Calculations on the H interstitial (H_i) in AlIn3As4 [P-43m, No. 215] with the study of a defect (r2SCAN+rVV10, against HSE06's band edges) yield a defect formation enthalpy at mid-gap EF under the growth conditions most favourable to the defect of 1.69 eV.